DFT (r2SCAN) run on tin-doped c-BN (F-43m) (Sn on 6.25% of B sites, 5.3×10²¹ Sn atoms per cm³), periodically repeated neutral dopants, lattice constants fixed at the undoped r2SCAN values, no SOC (remark: not checked against measurements) finished: penetration of the Fermi level into the rigid conduction band of the undoped host filled with as many electrons = 1.126 eV, rigid-band DOS at EF of the host at the same n-type carrier concentration = 8e+21 per eV per cm³
HSE06 on r²SCAN geometries run on ZnO in the P63mc structure containing 8.8×10²⁰ germanium impurities per cubic centimeter on 2.08% of the zinc lattice positions, regular array of uncharged dopant atoms, r2SCAN-optimized cell of the undoped host, site point group 3m, spin-orbit effects omitted (remark: not checked against measurements) finished: penetration of the Fermi level into the rigid conduction band of the undoped host filled with as many electrons = 1.443 eV, rigid-band DOS at EF of the host at the same n-type carrier concentration = 2.5e+21 per eV per cm³
DFT (r2SCAN) run on bulk SnO2 (P42/mnm) in which I substitutes for 3.12 mol% of the O (dopant density 1.7×10²¹ cm⁻³), neutral dopants in periodic images, cell of undoped host at r2SCAN, Cs, no SOC (remark: not checked against measurements; the host is distorted throughout the cell; another form is close in energy, and other methods may prefer it; the Fermi level is uncertain) finished: Fermi level position with respect to the conduction band edge (EF − Ec) = 1.497 eV
TASK on r²SCAN geometries run on InN in the P63mc structure containing 4.5×10²⁰ sulfur impurities per cubic centimeter on 1.39% of the nitrogen lattice positions, periodically repeated neutral dopants, lattice constants fixed at the undoped r2SCAN values, no SOC (remark: not checked against measurements) finished: εF − εc for the undoped host with a jellium background at matched electron concentration = 1.181 eV
TASK on r²SCAN geometries run on heavily Si-doped InAlP2 (P-4m2) with 3.12% substitution on the In sublattice (3.4×10²⁰ cm⁻³), periodically doped ordered alloy, neutral impurities, r2SCAN cell parameters from before doping, excluding SOC (remark: not checked against measurements; the band is ill-defined at some k-points; the sampled k-points may miss some valleys) finished: Fermi level position with respect to the conduction band edge (EF − Ec) = 0.029 eV